First-principles data

Q: What does r2SCAN+rVV10 give for Sr2Pb4(OH)2S5 (space group R-3m)?
A: The calculated band gap of a free layer is 0.97 eV.

Task: estimate the r2SCAN+rVV10 result for W3TeS5 (space group Pm).
Answer: calculated band gap of a free layer 1.82 eV

Q: What does r2SCAN+D4 give for Bi2Te3 (space group P-3c1)?
A: The calculated band gap of a free layer is 1.29 eV.